crystal, case, method, remark, result
C-segregated Rh(111)/TiN(001) coincidence interface, "one solute atom per 1.00 nm², matched at 16:11 surface cells, rotated by 4.3°, TiN strained by 2.4% and -0.8%", r2SCAN, "not checked against measurements; an idealized interface, with no sites tried inside the TiN; the host has moments that may be an artifact", "fracture-surface segregation energy of an interstitial solute relative to bulk Rh, solute on the Rh side (negative if bound) -0.79 eV"
"C-segregated Rh(111)/wz-AlN(000-1) coincidence interface, N-terminated", "one solute atom per 0.75 nm², matched at 4:3 surface cells, rotated by 30°, AlN strained by -0.1% and -0.1%", r2SCAN, "not checked against measurements; an idealized interface, with no sites tried inside the AlN; includes a transfer of charge that parted faces wouldn't have", "free surface segregation energy, bulk Rh interstitial site → AlN fracture surface (negative when surface-bound) -1.93 eV"
N-doped Σ7 (321)[-111] symmetric tilt grain boundary in fcc Rh, one solute atom per 0.81 nm², r2SCAN, not checked against measurements; the host has moments that may be an artifact, "free-surface segregation energy from an interstitial site in bulk Rh (negative if bound), solute left where the cleavage finds it -2.12 eV"
hydrogen at the coincidence-lattice interface of rhodium (111) with the (0001) face of β-phase Si3N4, "one solute atom per 1.56 nm², matched at 25:3 surface cells, rotated by 30°, Si3N4 strained by 2% and 2%", r2SCAN, "not checked against measurements; an idealized interface, with no sites tried inside the Si3N4; the host has moments that may be an artifact; includes a transfer of charge that parted faces wouldn't have", "free surface segregation energy, bulk Rh interstitial site → Si3N4 fracture surface (negative when surface-bound) -1.34 eV"
H at the Rh(111)/TaN(0001) coincidence interface with Ta-terminated WC-type TaN, "one solute atom per 1.00 nm², matched at 16:13 surface cells, rotated by 13.9°, TaN strained by 1.5% and 1.5%", r2SCAN, "not checked against measurements; an idealized interface, with no sites tried inside the TaN; the host has moments that may be an artifact; the conductor would break within itself first", "free surface segregation energy, bulk Rh interstitial site → TaN fracture surface (negative when surface-bound) -1.77 eV"